Simulation summary

r2SCAN run on hexagonal AuCoO2 (P63/mmc), neutral Co-on-Au antisite, pure-element reservoirs, 32-atom supercell (remark: doubtful: the run may have ended in a false, metastable or unconverged electronic or spin state) finished: formation energy = 0.21 eV
PBEsol run on rhombohedral Al2In3PSb4 (R3m), (11-20) surface, 6.6 Å thick finished: ionization potential = 4.90 eV